Calculated properties

Q: What does LDA give for the (100) surface of Y3ZnN (yttrium zinc nitride) (space group #63) (5.3 Å thick) (remark: doubtful: it includes the strain energy of another functional's geometry)?
A: The surface energy γ is 1.54 J/m².

Task: estimate the MS-B86bl result for BaCu2Sb2 (barium copper antimonide) (space group #129).
Answer: D(E) averaged from about 0.2 eV below to about 0.2 eV above EF 0.351 states/eV per atom